Simulation summary

crystal & space group & method & remark & formation energy referenced to the Fmm2 phases of Rb3TaS2Se2 and Cs3TaS2Se2 [meV per atom] \\
\hline
Cs2RbTaS2Se2 & Fmm2 & HSE & doubtful: it includes the strain energy of another functional's geometry & 8.224 \\